Simulation summary

When one impact of a neutral 25 eV Ar atom on p(2×2)-reconstructed Si(100) (initially bare, buckled dimers) after an uptake of 10.2 Cl atoms nm⁻² (incident along the normal, aimed at a point 0.1 Å from the highest atom, which is Cl, on a line that passes 0.10 Å from Cl 1.0 Å above the top and 1.68 Å from Si at the top, slab at 0 K, depths below the host's highest atom, negative above it) is calculated with r2SCAN molecular dynamics (remark: one trajectory, not a mean), the E<sub>kin</sub>,proj(t = 86.1 fs) is 0.03 eV, the E<sub>kin</sub>,proj(t = 127 fs) is 0.05 eV, the E<sub>kin</sub>,proj(t = 211 fs) is 0.05 eV, the E<sub>kin</sub>,proj(t = 295 fs) is 0.07 eV, the E<sub>kin</sub>,proj(t = 337 fs) is 0.08 eV and the E<sub>kin</sub>,proj(t = 421 fs) is 0.12 eV.